Simulation summary

When the reaction Hhfac* → hfac* + H* on Rh(111) (Hhfac: hexafluoroacetylacetone (enol), hfac: hexafluoroacetylacetonate) is calculated with rev-vdW-DF2, the O-H bond length in the transition state (breaking bond) is 1.46 Å, the absolute value of the transition-state imaginary frequency, frozen slab is 933 cm⁻¹, the Q_ads^TS (Bader, net) is -0.89 e and the ZPVE correction to the forward barrier height is -0.20 eV.
When the reaction H2O* + O* → 2 OH* on Si-terminated tetragonal WSi2(112) is calculated with rev-vdW-DF2 (remark: the surface itself rearranges), the O-H bond length in the transition state (breaking bond) is 1.15 Å, the H-O bond length in the transition state (forming bond) is 1.32 Å, the absolute value of the transition-state imaginary frequency, frozen slab is 376 cm⁻¹ and the Q_ads^TS (Bader, net) is -1.67 e.
We ran rev-vdW-DF2 on CH3OH* ⟶ CH3O* + H* at the Si-terminated (011) facet of IrSi (lattice constants b < a < c) and found that its O-H bond length in the transition state (breaking bond) is 1.22 Å, its absolute value of the transition-state imaginary frequency, frozen slab is 1141 cm⁻¹, its Q_ads^TS (Bader, net) is -0.30 e and its ZPVE correction to the forward barrier height is -0.16 eV.
When H2O(ads) → OH(ads) + H(ads) on MoSi2(112) (tetragonal, Si termination, O precoverage 12.1 nm⁻²) (lateral cell area: 1.24 nm²) is calculated with rev-vdW-DF2 (remark: the layer has a lower arrangement that the search missed; the surface itself rearranges; may include a further rebuilding of the surface), the O-H bond length in the transition state (breaking bond) is 1.41 Å, the absolute value of the transition-state imaginary frequency, frozen slab is 1110 cm⁻¹, the Q_ads^TS (Bader, net) is -0.60 e and the ZPVE correction to the forward barrier height is -0.16 eV.
When scission of chemisorbed CH3C(C)OH into adsorbed CH3C(C)O and adsorbed H on CsCl-type RuSi(110) with Ru/Si termination is calculated with rev-vdW-DF2, the O-H bond length in the transition state (breaking bond) is 1.49 Å, the absolute value of the transition-state imaginary frequency, frozen slab is 697 cm⁻¹, the Q_ads^TS (Bader, net) is -0.98 e and the ZPVE correction to the forward barrier height is -0.19 eV.
When CH3OH* + Br* → CH3O* + HBr* over Mo(110) at an Br precoverage of 5.3 per nm² (lateral cell area: 1.12 nm²) is calculated with rev-vdW-DF2, the O-H bond length in the transition state (breaking bond) is 2.24 Å, the H-Br bond length in the transition state (forming bond) is 1.46 Å, the absolute value of the transition-state imaginary frequency, frozen slab is 246 cm⁻¹, the Q_ads^TS (Bader, net) is -0.60 e and the ZPVE correction to the forward barrier height is -0.14 eV.
We ran rev-vdW-DF2 on CH2OH* ⟶ HCHO* + H* at the Si-terminated (011) facet of PtSi (lattice constants b < a < c) and found that its O-H bond length in the transition state (breaking bond) is 1.31 Å, its absolute value of the transition-state imaginary frequency, frozen slab is 1047 cm⁻¹, its Q_ads^TS (Bader, net) is -0.90 e and its ZPVE correction to the forward barrier height is -0.15 eV.
We ran rev-vdW-DF2 on the elementary step CH2OH* + * → HCHO* + H* on Al3Ti(110) with Al termination and found that its O-H bond length in the transition state (breaking bond) is 1.28 Å, its absolute value of the transition-state imaginary frequency, frozen slab is 1219 cm⁻¹ and its ZPVE correction to the forward barrier height is -0.19 eV.
We ran rev-vdW-DF2 on the elementary step CHOH* + * → HCO* + H* on CoSi2(111) with Si termination and found that its O-H bond length in the transition state (breaking bond) is 1.35 Å, its absolute value of the transition-state imaginary frequency, frozen slab is 1234 cm⁻¹, its Q_ads^TS (Bader, net) is -0.57 e and its ZPVE correction to the forward barrier height is -0.19 eV.
When the loss of one H atom from adsorbed CH2OH to the Ru(10-11) surface, leaving HCHO* and H* is calculated with rev-vdW-DF2, the O-H bond length in the transition state (breaking bond) is 1.36 Å, the absolute value of the transition-state imaginary frequency, frozen slab is 1338 cm⁻¹, the Q_ads^TS (Bader, net) is -0.43 e and the ZPVE correction to the forward barrier height is -0.22 eV.
When the loss of one H atom from adsorbed W(OH)Cl4 to the W(110) surface, leaving WOCl4* and H* is calculated with rev-vdW-DF2, the O-H bond length in the transition state (breaking bond) is 1.30 Å, the absolute value of the transition-state imaginary frequency, frozen slab is 1526 cm⁻¹, the Q_ads^TS (Bader, net) is -1.68 e and the ZPVE correction to the forward barrier height is -0.20 eV.
We ran rev-vdW-DF2 on the reaction COOH* → CO2* + H* on Ni/Si-terminated NiSi(111) and found that its O-H bond length in the transition state (breaking bond) is 1.40 Å, its absolute value of the transition-state imaginary frequency, frozen slab is 1049 cm⁻¹, its Q_ads^TS (Bader, net) is -1.23 e and its ZPVE correction to the forward barrier height is -0.20 eV.